Computed values

LaNi3 (R-3m), biaxially strained by +1% in the (0001) plane
functional: PBEsol
energy relative to the unstrained structure: 2.032 meV atom⁻¹
⟨σ∥⟩ (tension positive): 2.189 GPa

C, two-dimensional (2D) nanosheet, uniaxial ΔL/L0 = +0.5% along the in-plane direction orthogonal to a shortest lattice vector
functional: LDA
remark: doubtful: the k-mesh, or the interpolation on it, may be too coarse
energy relative to the unstrained structure: 0.357 meV atom⁻¹
2D uniaxial stress σ (positive in tension): 1.337 N/m

Hg3Zn5S8 (Pm), +1% uniaxial strain along [010]
functional: PET-OMAD-S (machine-learned potential)
energy relative to the unstrained structure: 0.433 meV atom⁻¹
axial stress under uniaxial loading (tensile positive): 0.644 GPa

Mo3WS8 (Imm2), uniaxial [001] strain of +1.5%
functional: MACE-MPA-0+D3(BJ) (machine-learned potential)
energy relative to the unstrained structure: 3.284 meV atom⁻¹
axial stress under uniaxial loading (tensile positive): 3.907 GPa